| Formula | Case | Functional | Remark | Relative energy with respect to AbA BcB stacking [meV per unit cell] | vdW gap d_vdW (atomic plane to atomic plane) [Å] |
|---|---|---|---|---|---|
| a parallel bilayer of WSe2 in AbA AbA stacking | at -4% biaxial strain, sites lettered from the bottom, anions in capitals | rev-vdW-DF2 | not checked against measurements; sensitive to the choice of valence shells | 62.52 | 3.793 |